Simulation summary

We ran HSE12s on Al4Pt2Ti (space group No. 166) and found that its magnetic moment per atom is 0.19 Bohr magnetons per atom.